Simulation summary

hydroxylated wurtzite-phase ZnO(10-10) carrying 3.0 terminal and 3.0 bridging OH with 3.0 co-adsorbed H2O per nm², surface Zn atom (bonded to 4 O, and to O of the adsorbate; 1.4 Å below the adsorbate-free surface's top heavy atom) beside reacted HCOOH (split into CHO2 (on Zn) and H (on O)), coverage 0.75 × 10¹⁴ cm⁻² by r2SCAN on r2SCAN+rVV10 geometries (remark: other products may be lower) => Bader charge of Zn (ground state) 1.34 e, Bader charge of Zn (with the core hole, counting its charge) 1.94 e